Calculated properties

BaSrCuO3 (Imm2) by GGA-PBE -> theoretical electronic band gap 0.00 eV
HfO6Pb2Zr (No. 160) by GGA-PBE -> theoretical electronic band gap 3.07 eV
AuCuSn2, film, in (010) orientation,, about 11 Å thick ({0001} on the underlying hexagonal axes), with Si for the outermost Sn by r²SCAN -> theoretical electronic band gap 0.00 eV
GaAl2P3 (Imm2), (010) surface, 5.8 Å film by GLLB-SC -> theoretical electronic band gap 1.39 eV